Calculated properties

| Compound | Space group | System | Functional | net atomic charge of P from Bader analysis, defect charge state +2 [e] | net atomic charge of P from Bader analysis, defect charge state +1 [e] | net atomic charge of P from Bader analysis, defect charge state 0 [e] |
|---|---|---|---|---|---|---|
| Al8SbAs7 | F-43m | P on Al's site, an ordered alloy, on the 16e site with 3 As + 1 Sb neighbours at a mean 2.49 Å | DFT (r2SCAN) | -0.23 | -0.16 | -0.09 |